1. ZnBi<sub>2</sub>O<sub>4</sub> (space group C2/m, No. 12): SevenNet-l3i5 (machine-learned potential) volume 15.7 Å^3/atom